Computed values

When the Al(111)/w-Al0.67Sc0.33N(0001)/Al(111) capacitor in short circuit (12 cation planes thick, ordered alloy with zigzag chains of the rarer cation, fcc Al strained to fit the film, abrupt single-domain model, at the interface that the polarization points away from) is calculated with r²SCAN+rVV10 (remark: not checked against measurements; an electrode reconstructed), the areal density of contacts between nitrogen in the film and aluminum in the electrode is 10.9 per nm², the shortest distance from a film nitrogen atom to an electrode aluminum atom is 1.92 Å, the average N(film)–Al(electrode) contact distance is 1.95 Å, the areal density of contacts between scandium in the film and aluminum in the electrode is 14.5 per nm², the shortest distance from a film scandium atom to an electrode aluminum atom is 2.97 Å and the average Sc(film)–Al(electrode) contact distance is 3.24 Å. When a shorted capacitor of wurtzite AlN (0001) between Al(111) electrodes (6 cation planes thick, fcc Al strained to fit the film, abrupt single-domain model, at the interface that the polarization points away from) is calculated with r²SCAN+rVV10 (remark: not checked against measurements; an electrode reconstructed), the areal density of contacts between nitrogen in the film and aluminum in the electrode is 12.0 per nm², the shortest distance from a film nitrogen atom to an electrode aluminum atom is 1.91 Å, the average N(film)–Al(electrode) contact distance is 1.92 Å, the area-normalized count of contacts between Al in the film and Al in the electrode is 1.7 per nm², the length of the closest film–electrode Al···Al contact is 2.90 Å and the avg. film-to-electrode Al–Al contact length is 2.90 Å.